First-principles data

Compound	Space group	Case	Theory	Average volume per atom [Å3/atom]
ordered BeS0.5Te0.5	I-42d, no. 122	under biaxial strain of +3.6% in the (001) plane	DFT (r2SCAN)	19.0